* triclinic Ag2AsGeSe4 [P1, No. 1]: r²SCAN Ag 4d PDOS at E_F (states/eV/Ag atom) 0.29, Ge 4s PDOS at E_F (states/eV/Ge atom) 0.24, Ge 4p PDOS at E_F (states/eV/Ge atom) 0.17, As 4s PDOS at E_F (states/eV/As atom) 0.073, As 4p PDOS at E_F (states/eV/As atom) 0.097, Se 4p PDOS at E_F (states/eV/Se atom) 0.67
* monoclinic Bi2Rh2Sr [P2_1/m, No. 11]: r²SCAN E_f -0.47 eV atom⁻¹
* AgCl4F [C2/c]: r2SCAN+rVV10 E_f -0.45 eV atom⁻¹
* tetragonal CdCu2Se4Si [I-42m, No. 121]: r²SCAN VB1–VB2 splitting 0.00 eV
* monoclinic Cr2O10P3 [P2_1/m, No. 11]: HSE06 computed E_g 0.30 eV
* monoclinic BaO9RbScSi3 [P2_1/c, No. 14]: HSE06 computed E_g 6.50 eV
* orthorhombic Hf2Rh5Sc [Pbam, No. 55]: r²SCAN Sc 3d orbital occupancy per atom 1.8, occupied Sc 3d band centre relative to E_F -2.59 eV, Hf 5d orbital occupancy per atom 2.8, occupied Hf 5d band centre relative to E_F -2.96 eV, Rh 4d orbital occupancy per atom 8.3, occupied Rh 4d band centre relative to E_F -2.60 eV
* monoclinic I6NpPu [C2/c, No. 15]: r2SCAN+rVV10 computed E_g 0.78 eV
* C14 Al2Ca: r²SCAN real dielectric function ε_1(633 nm) -3.2, absorptive part ε_2 of the complex permittivity for 633 nm light 16
* trigonal Br6MoNaTl [P-31c, No. 163]: HSE06 computed E_g 1.16 eV
* TaWB2 [Amm2]: r²SCAN avg. Bader charge (Ta) 1.34 e, avg. Bader charge (W) 0.59 e, avg. Bader charge (B) -0.96 e
* LiLa2PdO6 [P21/c]: r²SCAN net magnetization 0.10 μB/atom
* monoclinic K2LiO4P [C2/m, No. 12]: r²SCAN DOS effective mass m_d* of the conduction band 0.53 mₑ, N_C (300 K) 9.6e+18 cm^-3, spacing of the two lowest CBs 1.79 eV, hole eff. mass 18 mₑ, valence-band density-of-states effective mass 11 mₑ, VB effective density of states at 300 K 8.9e+20 cm^-3
* orthorhombic AuGeY2 [Amm2, No. 38]: r²SCAN interband imaginary permittivity ε″ at 0.5 eV 27, interband imaginary permittivity ε″ at 0.75 eV 22, interband imaginary permittivity ε″ at 1 eV 19, interband imaginary permittivity ε″ at 1.25 eV 16, interband imaginary permittivity ε″ at 1.5 eV 20, interband imaginary permittivity ε″ at 2 eV 20
* rhombohedral As6Mn4S3 [R3m, No. 160]: r²SCAN bulk modulus B_0 50 GPa
* orthorhombic MgNiTb [Cmcm, No. 63]: r²SCAN (remark: metallic, and in good metals electrons carry most of the heat) B/G 2.12, P-wave velocity V_P 3.92 km/s, transverse acoustic velocity 2.11 km/s, mean sound velocity v_m 2.35 km/s, θ_D 253 K, κ_ph,min 0.59 W m-1 K-1